DFT results

Rh3Sc2Y (P4/mmm, no. 123), neutral Rh-on-Y antisite defect, 24-atom cell; r2SCAN+SOC; DOS near E_F (about ±0.4 eV): 0.537 states/eV per atom
Mo2WTi3B4 (Amm2, no. 38), neutral Mo-on-Ti antisite defect (12-fold site), 30-atom cell; r2SCAN+SOC; DOS near E_F (about ±0.4 eV): 0.323 states/eV per atom
L12 Cu3Au, Mg at the Cu position, 8.33% Mg; PBEsol; DOS near E_F (about ±0.4 eV): 0.286 states/eV per atom
Y3Au2Ag (P4/mmm), neutral Au vacancy, 24-atom cell; r2SCAN; DOS near E_F (about ±0.4 eV): 0.679 states/eV per atom